- diffusion of the Mo vacancy along the (211) twin boundary in C11b MoSi2: RPBE (remark: not checked against measurements) ΔE_m ([1-20]) 2.99 eV, ΔE_m ([21-5]) 2.99 eV, minimum migration barrier over directions, relative to the bulk value -2.34 eV, migration barrier in the easiest direction minus the bulk's, plus the segregation energy -2.93 eV
- free-standing (111) slab of monoclinic (P21/c) Hf₀.₅Zr₀.₅O₂ with 5 cation layers, Hf/Zr alternating plane by plane, after adsorption of 1 NH₃ per side per 49 Å² cell: r2SCAN+rVV10 (remark: not checked against measurements) effective coordination number (ECN) in cation layer 1 from the surface, top and bottom averaged 5.9, effective coordination number (ECN) in cation layer 2 from the surface, top and bottom averaged 6.65, effective coordination number (ECN) in cation layer 3 from the surface, top and bottom averaged 6.7
- gas-phase dissociative electron attachment e⁻ + Co(NMe2)2 → Co(NMe2) + NMe2⁻: r2SCAN-D4//ωB97X-D3(BJ) (remark: not checked against measurements; a ground state's spin is unsure) thermochemical reaction threshold ΔE(0 K) 2.50 eV
- CO adlayer on the Al-terminated RuAl (100) facet, lateral cell area: 1.07 nm²: RPBE//rev-vdW-DF2 (remark: not checked against measurements; lies above a mixture of thinner and denser layers in rev-vdW-DF2) average chemisorption or physisorption energy per adsorbate at 1.9 per nm², negative if bound -0.34 eV
- P21/c monoclinic phase of Hf₀.₅Zr₀.₅O₂ with Lu dopants at 6.25% of cation sites and charge-neutralizing O vacancies at 1.56% of sites, film constrained in plane to the (111) net of the polar phase, biaxially strained by +2%, own lowest-energy orientation, alloy modeled by one Hf₁₅Zr₁₅Lu₂O₆₃ SQS: DFT-r2SCAN (remark: not checked against measurements) mean static k value at fixed strain 19.7, ε_⊥ at constant strain (long axis ≈55°, twofold axis ≈55° to the film normal, normal within the obtuse monoclinic angle) 20.1, one third of the trace of the optical dielectric tensor 4.77, lowest principal static κ at fixed strain 16.6, intermediate principal static κ at fixed strain 20.7, greatest principal value of the static relative permittivity tensor at zero strain change 21.7
- gas-phase dissociative electron attachment e⁻ + Ru(acac)(cod) → Ru(cod) + acac⁻, acac: acetylacetonato, cod: 1,5-cyclooctadiene: PBE0-D3(BJ)//ωB97X-D3(BJ) (remark: not checked against measurements) thermochemical reaction threshold ΔE(0 K) 1.47 eV
- Mo-terminated A15 Mo3Si(100) with a flat, clean surface, primitive 2D unit cell of the surface: r2SCAN + Boltzmann transport (remark: this method missed its lab check on pure metals) 1 - p (0 for a specular surface) 0.104, Δρ·d per surface, thick-film limit, averaged over current directions 2.08 μΩ cm nm, surface-scattering resistivity × thickness per surface of a thick film, for transport along the more conductive of two perpendicular surface axes 1.85 μΩ cm nm, size-effect resistivity increment times thickness for each surface of a thick film, current parallel to the more resistive of two mutually perpendicular surface axes 2.30 μΩ cm nm, degree of diffuse electron scattering 1 - p without relaxation (0 when purely specular) 0.117, surface-scattering contribution to the resistivity–thickness product per surface, thick-film limit, for fully diffuse scattering (p = 0) 19.95 μΩ cm nm
- adsorbed acetylacetonato complex RuO(acac) on Ru(10-11), acac: acetylacetonate: rev-vdW-DF2 net QTAIM charge on the adsorbate -1.43 e, adsorbate-induced work function change, one adsorbate per 0.93 nm² -0.90 eV, highest harmonic vibrational frequency of the adsorbate 3051 cm^-1
- melt-quenched amorphous InGaZnO₄ (quench rate 270 K/ps), O atom (bonded to 1 In and 2 Ga; 3.38 Å from the defect) at interstitial H (charge -1; as a hydroxyl; nearest metals Ga at 2.3 Å, Ga at 2.8 Å, In at 3.3 Å, In at 3.3 Å and In at 3.6 Å): DFT-r2SCAN (remark: not checked against measurements; a learned potential made the glass; metals trap two of the electrons, and in HSE06 such forms are almost never as stable as charge +1; without the cell's charged background, about 0.2 eV higher per unit of positive charge; with the core hole its sign may differ) initial-state O 1s core-level shift (CLS) from the mean O binding energy in the defect-free film 0.30 eV, initial-state contribution to the O 1s binding energy shift, referenced to the same atom with no defect present -0.34 eV
- free-standing (011) slab of monoclinic (P21/c) HfO₂ with 8 cation layers, with 3 adsorbed HF per face in a 37 Å² surface unit cell: one-shot HSE06 on r2SCAN+rVV10 orbitals and geometries (remark: not checked against measurements) surface energy (mean of both faces, relative to the crystal and free HF at 0 K) -0.86 J/m2, formation energy relative to monoclinic P21/c bulk and gas-phase HF at 0 K -249.4 meV per cation, energy of adsorption on the initially bare film, per HF (negative when energetically favoured) -1.917 eV
- isolated system of one neutral selenium atom and one neutral tellurium atom, lowest state found, a positive value means Te is the positive end of the dipole: scalar-relativistic r2SCAN dipole moment function μ(R) at R = 2.2 Å 0.79 D
- Cu segregated to the coincidence interface between Ru(0001) and Ta-terminated TaN(0001) in the WC structure, one solute atom per 1.01 nm², with TaN strained 2.2% and 2.2% to fit a 16:13 surface-cell match at 13.9° rotation: RPBE (remark: not checked against measurements; an idealized interface, with no sites tried inside the TaN) segregation energy at the most stable site, relative to a substitutional site in bulk Ru (negative = favorable segregation) -0.65 eV
- clean (110) surface of molybdenum, tetrakis(dimethylamido)hafnium adsorbed on a full inhibitor layer of acetylacetone (enol) (bound by Hacac → C5H7O2* + ½ H2; 3.3 per nm²), less one molecule per cell,, slab cell with a surface area of 1.54 nm²: r2SCAN+rVV10 (remark: not checked against measurements) ΔE_ads for the molecularly adsorbed state (negative = stable) -0.83 eV
- aqueous cleavage of the Si-O bond of Si(OH)3-OCH3 (a cluster model of deposited SiO2) by HF, 3 extra explicit H2O, [etchant] = 1 M, associative pathway: ωB97M-V/SMD//B3LYP-D4 (remark: this method missed its lab check) contribution of the gas-phase electronic energy to Δ‡G at T = 25 °C -15.5 kJ/mol, continuum solvation term of the activation Gibbs energy ΔG‡ at 25 °C 11.7 kJ/mol, zero-point energy contribution to the Gibbs free energy of activation at 25 °C 13.3 kJ/mol, thermal correction to ΔH‡ at 25 °C (ZPE not included) -3.5 kJ/mol, -TΔS term in the Gibbs free energy barrier at 25 °C 57.5 kJ/mol
- Al(CH3CH(CH2)CH3)2(N(CH3)2) adsorbed on Al-terminated Al3Ti(110): rev-vdW-DF2 (remark: this method missed its lab check) adsorption energy (negative values indicate binding) -1.87 eV, formation energy relative to Al(s), CH₄(g), NH₃(g) and H₂(g) 4.85 eV
- F-doped In₂O₃ (Ia-3, 4.17% of O sites substituted, 1.9×10²¹ cm⁻³), non-SOC calculation, ordered array of neutral impurities, host at its undoped r2SCAN lattice constants: TASK on r2SCAN geometries (remark: not checked against measurements) Fermi level position above the conduction band edge of the undoped host in the rigid-band approximation (RBA) at the same electron count 1.593 eV, Fermi-level DOS of the undoped crystal in the rigid-band approximation (RBA) at the same electron density n 2.4e+21 per eV per cm³
- 4H-SiC, F–P defect pair (F(C)–P(Si)), 4H polytype, charge 0, on the Si site with 4 C at 1.89 to 1.90 Å and the C site with 4 Si at 1.89 Å, atom: C with 1 P at 1.88 Å and 3 Si at 1.88 to 1.92 Å, 1.9 Å from the defect: PBEsol ΔSCF on r2SCAN geometries (remark: such values missed their lab check) C 1s XPS chemical shift vs. the equivalent site in the defect-free crystal 0.46 eV, C 1s binding energy minus its site-averaged value in the defect-free lattice 0.48 eV
- the gas-phase ligand exchange GaF3 + AlH(CH3)2 → GaHF2 + Al(CH3)2F: PW6B95-D3(BJ)//ωB97X-D3(BJ) (remark: not checked against measurements) Δ_rH(298 K) -144.6 kJ/mol
- amorphous oxide with a metal composition of In:Ga:Zn = 5:1:3, O atom (bonded to 2 In and 2 Ga at 1.86 to 2.20 Å), pristine structure from quench run 3: HSE06 on r2SCAN geometries (remark: such values missed their lab check; a learned potential made the glass; the sign means little, as η is near 1) ¹⁷O quadrupole coupling C_Q (eQV_zz/h) 2.53 MHz
- amorphous gallium zinc oxide with an atomic Ga:Zn ratio of 2:1, interstitial H (charge -1; with two electrons trapped on metals): DFT-r2SCAN (remark: not checked against measurements; a learned potential made the glass; without the cell's charged background, about 0.2 eV higher per unit of positive charge; with the core hole its sign may differ; most sites include a lasting rearrangement of the glass; most sites are probably less stable than at charge +1) initial-state ΔE_B(O 1s) (mean for non-hydroxyl O within 4 Å of the defect, referenced to the same atoms in the defect-free cell, averaged over 6 sites) -0.07 eV, O 1s core-level shift ΔE_B in the initial-state approximation, averaged over O within 4 Å of the defect excluding hydroxyl groups and referenced to those atoms without the defect (lowest value among 6 sites) -0.18 eV, defect-induced change in the average initial-state 1s binding energy of the same non-hydroxyl oxygen atoms within 4 Å of the defect (maximum across 6 sites) 0.04 eV
- amorphous HfSiO₄ network, reaction Hf-O + H2O → Hf-OH + H-O of one molecule with one Hf-O bond, local environment of one typical 1.98 Å bond: 6 O around the attacked Hf, 1 Si and 1 Hf on the leaving O, whose remaining bond makes 134° with that bond: PBE0-D3(BJ) on r2SCAN+rVV10 geometries (remark: not checked against measurements; a learned potential made the glass; other bonds change too; the search is unsure in glasses with a metal) pre-reactive complex energy relative to the separated reactants (free molecule and empty glass) -1.12 eV
- MoC (space group P-6m2), Cu migration by the vacancy mechanism, on Mo's site, paired with a vacancy of Mo: optB86b-vdW on r2SCAN geometries (remark: not checked against measurements; activation energies built on it missed their lab check) migration energy in the (001) plane 2.84 eV, upper bound on the migration barrier for three-dimensional diffusion 3.51 eV, energy of the highest solute–vacancy exchange transition state above the lowest-energy solute–vacancy pair 1.60 eV
- amorphous SiO₂ surface bearing 4.1 OH groups per nm², reaction O-H* + Mo(PhEt)2 → O-Mo(PhEt)(PhEt·H)* (Mo(PhEt)2 = bis(ethylbenzene)molybdenum) at a full inhibitor layer of acetic acid (bound by AcOH + OH* → C2H3O2* + H2O; 3.4 per nm²), less one molecule per cell,, slab cell with a surface area of 1.45 nm²: HSE06-D3(BJ)//r2SCAN+rVV10 (remark: not checked against measurements; a structure isn't fully relaxed; an unconfirmed saddle; one patch of a glass that a learned potential made; the slab has a lower form) transition-state energy relative to the adsorbed state 2.35 eV
- Al,Sc-codoped m-ZrO₂ (P21/c), 6.25% Al and 6.25% Sc per cation site, compensating V_O on 3.12% of O sites, 0 GPa, Zr₂₈Al₂Sc₂O₆₂ quasirandom supercell, single configuration: DFT-r2SCAN mean static k value at fixed strain 20.7, lowest principal static κ at fixed strain 17.3, intermediate principal static κ at fixed strain 20.8, greatest principal value of the static relative permittivity tensor at zero strain change 23.9
- bare Si(100), with buckled dimers (p(2×2)), etch step (*Si)2(*SiF)SiF → (*Si)2SiF2 + *Si (F moving from its neighbour; once the site has reacted with 1 F2), 1.18 nm² cell: r2SCAN+rVV10 (remark: not checked against measurements) reaction energy 1.54 eV
- Si(OSiH₃)(OH)₂–OSiH₃ + H₃O⁺(aq) (Si–O acid hydrolysis, SiO₂ cluster model), 3 extra explicit H2O, [etchant] = 1 M, associative pathway: LC-ωPBE-D3(BJ)/SMD//B3LYP-D4 (remark: this method missed its lab check; probably too high, as the hydronium must stay beside the bond) ΔG of the reactant complex vs. separated reactants (25 °C) 32.8 kJ/mol, Gibbs free energy of the first transition state (Si-O bond formation) relative to the separated reactants at 25 °C 86.6 kJ/mol, free energy of intermediate 1 (adduct) at 25 °C with respect to the separated reactants 83.7 kJ/mol, G(TS2) − G(separated reactants) for H transfer at 25 °C 86.7 kJ/mol, G_rel of intermediate 2 (adduct, 25 °C, reference: reactants at infinite separation) 76.5 kJ/mol, Gibbs energy of the third activated complex (breaking of the Si-O bond and transfer of H) minus that of the separated reactants at 25 °C 83.9 kJ/mol
- gaseous ZrCl2(OMe)2⁺, doublet, cation of: dichlorodimethoxozirconium: ωB97X-D3(BJ) Zr Hirshfeld charge 0.85 e, Hirshfeld charge per Cl atom -0.11 e, lowest charge on any coordinated methoxy group from Hirshfeld population analysis -0.01 e, most positive Hirshfeld partial charge on a single methoxide ligand 0.39 e, Hirshfeld spin population ρ_spin(Zr) 0.01, Hirshfeld ρ_s per Cl atom 0.01
- Ge-Ge scission by H2O(l) (Ge model cluster: GeH₂F-GeH₃), pure water, 3 explicit water molecules added, via the associative pathway: LC-ωPBE-D3(BJ)/SMD//B3LYP-D4 (remark: this method missed its lab check; the change with temperature is unreliable; ωB97M-V's barriers for Ge and SiGe are far above those from measured etch rates) log10 of the reaction rate per bond in 1/s from the Eyring equation for pure water at 80 °C -12.4, log10 of the reaction rate per bond in 1/s from the Eyring equation for pure water at 160 °C -9.2
- bare TiN(100), reaction Ru(dmbd)(CO)3 → Ru(CO)3* + dmbd* (Ru(dmbd)(CO)3 = tricarbonyl(2,3-dimethylbutadiene)ruthenium) at a full inhibitor layer of butylphosphonic acid (bound by BuPO3H2 → PC4H10O3* + ½ H2; 5.6 per nm²), 1.78 nm² cell, gas at 10 Pa: transition-state theory on r2SCAN+rVV10 (remark: not checked against measurements; a structure isn't fully relaxed; a surface atom is drawn up, over an unknown barrier; from a constrained structure, not a true saddle; its electronic state is in doubt; the inhibitors move aside, over an unknown barrier; with estimated vibrations) log10 of the prefactor of the reaction from the adsorbed state in s⁻¹ at 250 °C 11.1, log10[k(250 °C)/s⁻¹] for the adsorbed precursor state reacting -80.1
- gaseous RhCl(NH2), name: amidochlororhodium: binary-encounter-Bethe (BEB) theory on Hartree-Fock orbitals with an ωB97M-V threshold (remark: not checked against measurements; Hartree-Fock's electronic state may differ from DFT's; a ground state's spin is unsure) total electron-impact ionization cross section Q_ion(70 eV) 11.0 Å², total electron-impact ionization cross section Q_ion(100 eV) 10.8 Å², total electron-impact ionization cross section Q_ion(200 eV) 8.81 Å², total electron-impact ionization cross section Q_ion(500 eV) 5.29 Å², total electron-impact ionization cross section Q_ion(1000 eV) 3.24 Å²
- reaction CH₃N(a) → CH₃(a) + N(a) on IrSi(011), Si termination, b < a < c axis convention: harmonic transition-state theory on optB88-vdW//rev-vdW-DF2 (remark: the same calculation in rev-vdW-DF2 missed its lab check on barriers) base-10 logarithm of the forward reaction rate constant in s⁻¹ at 200 °C -8.0, base-10 logarithm of the forward reaction rate constant in s⁻¹ at 300 °C -4.3, base-10 logarithm of the forward reaction rate constant in s⁻¹ at 400 °C -1.7, log10 of the reverse rate coefficient in s⁻¹ per surface site at 300 °C, for unit coverages of the reacting species -5.2
- SiO₂ on 4H-SiC(0001) and (000-1) (model 2), Si atom (bonded to 4 C at 1.80 to 1.91 Å; 1.8 Å from the defect's centre; 1.4 Å into the 4H-SiC from the interface at the C face (000-1) of 4H-SiC) at a C dangling bond (backed by three Si) (charge -1; 0.8 Å into the 4H-SiC from the interface at the C face (000-1) of 4H-SiC) in a stack: r2SCAN ΔSCF on HSE06 geometries (remark: atoms' shifts narrowly missed their lab check; one small model of the interface; the frozen core made Si's shifts 12% too large in test molecules) Si 2p core-level shift relative to the mean binding energy inside defect-free 4H-SiC -0.79 eV